DFT results

AlCaHSi [P3m1, trigonal] by r2SCAN (remark: signs depend on the cell's orientation) => piezoelectric constant e15 -0.14 C/m², piezoelectric constant e22 0.39 C/m², piezoelectric constant e31 0.01 C/m², piezoelectric constant e33 -1.03 C/m²
CoO24P6Sn2Ti3 [P1, triclinic] by r2SCAN+U and HSE06 (remark: signs depend on the cell's orientation) => piezoelectric constant e31 -0.42 C/m², piezoelectric constant e32 -0.34 C/m², piezoelectric constant e33 -0.67 C/m², piezoelectric constant e34 -0.03 C/m², piezoelectric constant e35 0.05 C/m², piezoelectric constant e36 0.01 C/m²
Ag2CdS2Se2Si [Fmm2, orthorhombic] by r2SCAN (remark: signs depend on the cell's orientation) => piezoelectric constant e15 -0.27 C/m², piezoelectric constant e24 0.24 C/m², piezoelectric constant e31 -0.20 C/m², piezoelectric constant e32 0.26 C/m², piezoelectric constant e33 0.03 C/m²
MoTe2 [P-6m2, hexagonal] by r2SCAN+rVV10 and r2SCAN (remark: signs depend on the cell's orientation) => piezoelectric constant e22 0.30 C/m²
10H-SZn by r2SCAN (remark: signs depend on the cell's orientation) => piezoelectric constant e15 -0.08 C/m², piezoelectric constant e31 -0.09 C/m², piezoelectric constant e33 0.16 C/m²
zinc-blende InP [F-43m] by r2SCAN+rVV10 and r2SCAN (remark: signs depend on the cell's orientation) => piezoelectric constant e14 0.04 C/m² [expt.: piezoelectric coefficient e14 0.04 C/m² (zincblende, magnitude only)]
BiO6SbZn2 [R3, rhombohedral] by r2SCAN (remark: signs depend on the cell's orientation) => piezoelectric constant e11 -0.02 C/m², piezoelectric constant e14 0.04 C/m², piezoelectric constant e15 -0.47 C/m², piezoelectric constant e22 -0.09 C/m², piezoelectric constant e31 -0.64 C/m², piezoelectric constant e33 -2.16 C/m²
O7RuY3 [C2221, orthorhombic] by r2SCAN and HSE06 (remark: signs depend on the cell's orientation) => piezoelectric constant e14 -0.20 C/m², piezoelectric constant e25 0.05 C/m², piezoelectric constant e36 -0.06 C/m²
S5SbSe [P1, triclinic] by r2SCAN+rVV10 and r2SCAN (remark: signs depend on the cell's orientation) => piezoelectric constant e31 -0.13 C/m², piezoelectric constant e32 -0.13 C/m², piezoelectric constant e33 -0.17 C/m², piezoelectric constant e34 -0.07 C/m², piezoelectric constant e35 0.08 C/m², piezoelectric constant e36 0.02 C/m²
Cu2GeO3 [Cc] by r2SCAN (remark: signs depend on the cell's orientation) => piezoelectric constant e31 0.02 C/m², piezoelectric constant e32 0.11 C/m², piezoelectric constant e33 0.26 C/m², piezoelectric constant e35 0.21 C/m²
As3InO9 [Cc, monoclinic] by r2SCAN (remark: signs depend on the cell's orientation) => piezoelectric constant e31 -0.04 C/m², piezoelectric constant e32 0.19 C/m², piezoelectric constant e33 -0.14 C/m², piezoelectric constant e35 -0.16 C/m²
Rb2Se3 [Cmc21] by r2SCAN+rVV10 and r2SCAN (remark: signs depend on the cell's orientation) => piezoelectric constant e15 0.15 C/m², piezoelectric constant e24 -0.04 C/m², piezoelectric constant e31 0.27 C/m², piezoelectric constant e32 0.04 C/m², piezoelectric constant e33 0.13 C/m²